First-principles data

An N vacancy (charge -1; 4.4 Å into the GaN from the interface; nearest its centre are Ga at 1.8 Å, Ga at 1.8 Å and Ga at 1.8 Å) in a stack of (1-100) GaN capped with SiO2 was studied in PBEsol on HSE06 geometries (remark: atoms' shifts narrowly missed their lab check; one small model of the interface), where its initial-state N 1s core-electron binding energy shift (ΔCEBE) induced by the defect on one atom lying 3.2 Å from its centre, the lower in value of 2 classes at that radius equals -0.59 eV, its initial-state ΔBE(N 1s) due to the defect (single atom, higher ΔBE of 2 site types 3.2 Å from defect center) equals -0.48 eV, its initial-state Ga 2p BE with the defect minus that without it, for one atom 3.2 Å from the defect center equals -0.46 eV, its change in N 1s binding energy on introducing the defect (initial-state model, 4-atom average at 3.3 Å from the defect centre) equals -0.56 eV and its initial-state N 1s BE with the defect minus that without it, for one atom 3.4 Å from the defect center equals -0.69 eV.
Within PBEsol on HSE06 geometries, an N dangling bond (backed by two Si) with added F (charge 0; 5.0 Å into the amorphous Si4O5N2 from the interface; nearest its centre are N at 0.7 Å, F at 0.7 Å and Si at 2.1 Å) in a stack of Si4O5N2-on-silicon system with (001) substrate orientation (remark: atoms' shifts narrowly missed their lab check; one small model of the interface) is found to have an initial-state N 1s BE with the defect minus that without it, for one atom 0.7 Å from the defect center of 1.95 eV, a change in Si 2p binding energy on introducing the defect (initial-state model, 2-atom average at 2.1 Å from the defect centre) of 0.13 eV, an initial-state O 1s BE with the defect minus that without it, for one atom 2.8 Å from the defect center of 0.11 eV, an initial-state N 1s BE with the defect minus that without it, for one atom 2.8 Å from the defect center of 0.01 eV, an initial-state O 1s BE with the defect minus that without it, for one atom 3.0 Å from the defect center of 0.04 eV and an initial-state O 1s BE with the defect minus that without it, for one atom 3.1 Å from the defect center of 0.09 eV.
C on N's site (in the electrode's outer plane; nearest its centre are C at 0.0 Å, Ti at 2.0 Å and Ti at 2.1 Å) in a stack of TiN(001)/monoclinic HfO2(010)/TiN(001) capacitor was studied in PBEsol on r2SCAN geometries (remark: atoms' shifts narrowly missed their lab check; one small model of the interface; the stack has a lower, rebuilt form), where its initial-state N 1s BE with the defect minus that without it, for one atom 3.1 Å from the defect center equals -0.03 eV, its initial-state O 1s BE with the defect minus that without it, for one atom 3.1 Å from the defect center equals -0.01 eV and its initial-state O 1s BE with the defect minus that without it, for one atom 3.2 Å from the defect center equals -0.04 eV.
An N vacancy (charge -1; 3.7 Å into the amorphous Si3N4 from the interface at the N face (000-1) of Al0.25Ga0.75N; nearest its centre are Si at 1.1 Å, Si at 2.2 Å and Si at 2.4 Å) in a stack of Si3N4 on the polar faces of Al0.25Ga0.75N was studied in PBEsol on HSE06 geometries (remark: atoms' shifts narrowly missed their lab check; one small model of the interface), where its initial-state N 1s BE with the defect minus that without it, for one atom 3.4 Å from the defect center equals -2.04 eV, its initial-state N 1s BE with the defect minus that without it, for one atom 3.5 Å from the defect center equals -0.68 eV, its initial-state N 1s BE with the defect minus that without it, for one atom 3.6 Å from the defect center equals -0.39 eV and its initial-state Si 2p BE with the defect minus that without it, for one atom 3.6 Å from the defect center equals -0.88 eV.
An N vacancy (charge -1; 1.6 Å into the GaN from the interface at the Ga face (0001) of GaN; nearest its centre are Ga at 1.8 Å, Ga at 1.8 Å and Ga at 1.8 Å) in a stack of pseudomorphic Al0.25Ga0.75N on GaN(0001) was studied in PBEsol on HSE06 geometries (remark: atoms' shifts narrowly missed their lab check; one small model of the interface; the alloy is an ordered stand-in), where its defect-induced N 1s BE shift without final-state effects (mean of 2 atoms 3.3 Å from the defect center, lower signed value of the 2 site types there) equals -0.53 eV, its change in N 1s binding energy on introducing the defect (initial-state model, 2-atom average for the higher-valued of 2 kinds of site 3.3 Å from the defect centre) equals -0.46 eV and its initial-state N 1s BE with the defect minus that without it, for one atom 3.4 Å from the defect center equals -0.62 eV.
Within PBEsol on HSE06 geometries, an N vacancy (charge 0; spin moment 1 μB; 1.2 Å into the amorphous Si3N4 from the interface; nearest its centre are Si at 1.6 Å, Si at 1.8 Å and Si at 2.2 Å) in a stack of Si3N4-on-silicon system with (111) substrate orientation (remark: atoms' shifts narrowly missed their lab check; one small model of the interface) is found to have an initial-state N 1s core-electron binding energy shift (ΔCEBE) induced by the defect on one atom lying 3.0 Å from its centre, the lower in value of 2 classes at that radius of 0.00 eV, an initial-state ΔBE(N 1s) due to the defect (single atom, higher ΔBE of 2 site types 3.0 Å from defect center) of 0.14 eV, an initial-state Si 2p BE with the defect minus that without it, for one atom 3.1 Å from the defect center of 0.15 eV, an initial-state N 1s BE with the defect minus that without it, for one atom 3.2 Å from the defect center of -0.06 eV, an initial-state N 1s BE with the defect minus that without it, for one atom 3.4 Å from the defect center of -0.07 eV and an initial-state Si 2p BE with the defect minus that without it, for one atom 3.4 Å from the defect center of 0.16 eV.